First-principles data

We ran DFT (r2SCAN) on interstitial C in C40 MoSi2 (remark: may be far off, from a poor partition) and found that its Bader charge of the C atom in charge state 0 is -2.29 e and its Bader charge of the C atom in charge state -2 is -2.74 e.
When Al(acac)(CH3)2 adsorbed on Al/Co-terminated CoAl(110) (acac: acetylacetonate) is calculated with optB88-vdW//rev-vdW-DF2 (remark: the same calculation in rev-vdW-DF2 missed its lab check), the adsorption energy (negative values indicate binding) is -1.81 eV and the formation energy referenced to solid Al and gas-phase CH4, H2O and H2 is 2.50 eV.